Simulation summary

At the PBEsol level, Al$_{3}$RhGa$_{2}$ (Immm) shows a bulk modulus B of 105 GPa.

According to PBEsol, CsScC₂S₆ (R3̄) has a bulk modulus B of 25 GPa.

At the PBEsol level, Co4Sb3AsS4 (P1) shows a bulk modulus B of 141 GPa.

According to PBEsol, Cu$_{2}$CdIn$_{2}$Se$_{3}$S$_{2}$ (Cm) has a bulk modulus B of 65 GPa.

At the PET-OMat-S (machine-learned potential) level, Ti$_{3}$HfCu$_{2}$ (P4/mmm) shows a bulk modulus B of 113 GPa.

At the vdW-DF2 level, RhSc$_{3}$S$_{6}$ (R$\bar{3}$) shows a bulk modulus B of 64 GPa.

According to HISS, RhZnCu$_{4}$ (F$\bar{4}$3m) has a bulk modulus B of 143 GPa.

According to r2SCAN, TiAlC$_{2}$ (P4/mmm) has a bulk modulus B of 227 GPa.

At the MACE-MPA-0 (machine-learned potential) level, Ta$_{2}$CB (P$\bar{6}$m2) shows a bulk modulus B of 214 GPa.

At the PBEsol level, CaAl$_{2}$Si$_{2}$O$_{8}$ (P$\bar{3}$) shows a bulk modulus B of 103 GPa. As measured, CaAl2Si2O8 (anorthite, P-1) has a bulk modulus of 80 GPa (single crystal, high-pressure X-ray diffraction).

According to PET-MAD-S 1.6 (machine-learned potential), Ti$_{2}$Cu (P2$_{1}$/m) (remark: doubtful) has a bulk modulus B of 111 GPa.

At the MACE-MPA-0 (machine-learned potential) level, NbNiAl (F$\bar{4}$3m) shows a bulk modulus B of 145 GPa.

According to PBEsol, SnSiO$_{4}$ (P222$_{1}$) has a bulk modulus B of 27 GPa.

At the PBEsol level, Ga$_{2}$Al$_{4}$P$_{3}$As$_{3}$ (P3m1) shows a bulk modulus B of 78 GPa.

At the r2SCAN level, Ti$_{2}$In (P6$_{3}$/mmc) shows a bulk modulus B of 114 GPa.

According to PBEsol, NbPt$_{2}$Al$_{3}$ (P4/mmm) has a bulk modulus B of 182 GPa.

At the PET-OMat-S (machine-learned potential) level, Cu2InGaSeS3 (Cm) shows a bulk modulus B of 66 GPa.

According to PBEsol, CdHgZn$_{2}$Se$_{3}$Te (P1) has a bulk modulus B of 54 GPa.

At the SevenNet-0 (machine-learned potential) level, AgZn$_{2}$AlO$_{4}$ (I$\bar{4}$2m) shows a bulk modulus B of 120 GPa.

At the PBEsol level, Ba$_{2}$Sr$_{2}$P$_{2}$O (I4/mmm) shows a bulk modulus B of 51 GPa.

According to HSE06, Sc$_{3}$Ga (Pm$\bar{3}$m) has a bulk modulus B of 67 GPa.

According to PBEsol, Ta$_{2}$WVC$_{4}$ (Cmmm) has a bulk modulus B of 344 GPa.

At the rVV10 level, Sn3SeS5 (P3m1) shows a bulk modulus B of 36 GPa.

According to PBEsol, ScSe (P63/mmc) has a bulk modulus B of 91 GPa.

According to PBEsol, GaAl3PSb3 (Pm) has a bulk modulus B of 59 GPa.

According to PBEsol, CaPdGa$_{2}$Ge (I4mm) has a bulk modulus B of 79 GPa.

At the PBEsol level, Al5Bi3Se3 (Pmm2) shows a bulk modulus B of 30 GPa.

At the rigid-ion Morse (force field) level, BaCaTiSnO6 (F-43m) shows a bulk modulus B of 162 GPa.

According to rVV10, PdPtNi$_{2}$Te$_{8}$ (C2/m) has a bulk modulus B of 54 GPa.

At the PBEsol level, In$_{8}$P$_{4}$As$_{3}$Sb (P3m1) shows a bulk modulus B of 58 GPa.

At the PET-OMAD-S (machine-learned potential) level, LiCaRuGa$_{3}$ (R3m) shows a bulk modulus B of 82 GPa.

According to GFN1-xTB (tight binding), B$_{3}$GaN$_{4}$ (P3m1) has a bulk modulus B of 271 GPa.